YRuSn3(100) (I4mm) (d_slab = 9.3 Å) was studied in hybrid DFT (HSE06) (remark: doubtful: it includes the strain energy of another functional's geometry), where its surface energy equals 0.79 J/m².
Within PET-OMat-S (machine-learned potential), the (10-10) surface of Mg2Eu (P63/mmc) (5.4 Å film) is found to have a surface energy of 0.55 J/m².
Within SevenNet-l3i5 (machine-learned potential), Sc2SeS(11-20) (P6_3/mmc) (d_slab = 5.5 Å) is found to have a surface energy of 0.82 J/m².
Within SG4, Cu2GeS3(010) (Imm2) (d_slab = 5.5 Å) (remark: doubtful: it includes the strain energy of another functional's geometry) is found to have a surface energy of 0.35 J/m².
BaCdOPo(11-20) (P6_3mc) (d_slab = 8.9 Å) was studied in DFT (r2SCAN), where its surface energy equals 0.30 J/m².
K2RuBr6(110) (C2/m) (d_slab = 11.7 Å) was studied in PET-OMat-S (machine-learned potential), where its surface energy equals 0.04 J/m².
Within PET-MAD-S 1.6 (machine-learned potential), the (100) surface of TaMo (C2/m) (15.9 Å film) is found to have a surface energy of 3.10 J/m².
Within MACE-MPA-0 (machine-learned potential), MnRhCoSi(110) (F-43m) (d_slab = 4.1 Å) is found to have a surface energy of 1.59 J/m².
Within r2SCAN+SOC, the (001) surface of La3GeS2 (Immm) (12.5 Å film) is found to have a surface energy of 0.87 J/m².
MgCd2HgTe4(11-20) (R3m) (d_slab = 11.5 Å) was studied in PET-OMat-S (machine-learned potential), where its surface energy equals 0.20 J/m².
Within DFT (r2SCAN), Heusler ScPd2Ga(110) (d_slab = 6.7 Å) is found to have a surface energy of 1.28 J/m².
TaPd2Cu(110) (P4/mmm) (d_slab = 6.0 Å) was studied in hybrid DFT (HSE06) (remark: doubtful: it includes the strain energy of another functional's geometry), where its surface energy equals 1.87 J/m².
La3Al2Sn2(100) (Immm) (d_slab = 6.6 Å) was studied in HSEsol (remark: doubtful: it includes the strain energy of another functional's geometry), where its surface energy equals 1.16 J/m².
Na2TiO3(001) (C2/c) (d_slab = 7.5 Å) was studied in DFT (r2SCAN), where its surface energy equals 1.06 J/m².
Within PBEsol+SOC, KFeMo2O8(10-10) (P-3m1) (d_slab = 9.8 Å) (remark: doubtful: it includes the strain energy of another functional's geometry) is found to have a surface energy of 1.58 J/m².
FePt2(101) (I4_1/amd) (d_slab = 7.6 Å) was studied in DFT (r2SCAN), where its surface energy equals 2.29 J/m².
Within PET-OMAD-S+D3(BJ) (machine-learned potential), the (010) surface of Al2SSe2 (Imm2) (11.3 Å film) is found to have a surface energy of 0.92 J/m².
YAgSe2(11-20) (P-3m1) (d_slab = 16.1 Å) was studied in HISS (remark: doubtful: it includes the strain energy of another functional's geometry), where its surface energy equals 0.65 J/m².
Tl2RuCl2Br4(110) (C2/m) (d_slab = 11.3 Å) was studied in DFT (PBEsol), where its surface energy equals 0.06 J/m².
InAl2P2As(10-10) (P6_3mc) (d_slab = 3.5 Å) was studied in PBEsol+D3 (remark: doubtful: it includes the strain energy of another functional's geometry), where its surface energy equals 0.71 J/m².
NiAu4(110) (I4/m) (d_slab = 8.9 Å) was studied in EAM (force field), where its surface energy equals 1.27 J/m².
Sr3Cd2P4(010) (C2/m) (d_slab = 4.3 Å) was studied in DFT (PBEsol), where its surface energy equals 0.81 J/m².
VBiO3(100) (Pnma) (d_slab = 8.4 Å) was studied in r2SCAN+rVV10, where its surface energy equals 1.22 J/m².
Within PET-MAD-S 1.6 (machine-learned potential), CaAlSiH(11-20) (P3m1) (d_slab = 6.2 Å) is found to have a surface energy of 1.07 J/m².
Y3PdCu2(110) (P4/mmm) (d_slab = 7.3 Å) was studied in DFT (r2SCAN), where its surface energy equals 1.17 J/m².
CrRu2(010) (Pnma) (d_slab = 8.0 Å) was studied in N12 (remark: doubtful: it includes the strain energy of another functional's geometry), where its surface energy equals 3.00 J/m².
Within DFT (PBEsol), the (100) surface of Mg6RhAg (I4/mmm) (6.8 Å film) is found to have a surface energy of 0.97 J/m².
W6Ag(100) (C2/m) (d_slab = 9.4 Å) was studied in DFT (r2SCAN), where its surface energy equals 3.42 J/m².
Hf4ZrCo5(110) (P4/mmm) (d_slab = 8.8 Å) was studied in hybrid DFT (HSE06) (remark: doubtful: it includes the strain energy of another functional's geometry), where its surface energy equals 2.33 J/m².
Within mBEEF, Ir2CoAl(11-20) (P3m1) (d_slab = 8.1 Å) (remark: doubtful: it includes the strain energy of another functional's geometry) is found to have a surface energy of 2.41 J/m².
Within optB88-vdW, the (100) surface of Ag3In (I4/mmm) (4.2 Å film) (remark: doubtful: it includes the strain energy of another functional's geometry) is found to have a surface energy of 0.92 J/m².
Within r2SCAN+D3(BJ)+SOC, IrRhZnSi(110) (F-43m) (d_slab = 6.3 Å) is found to have a surface energy of 1.89 J/m².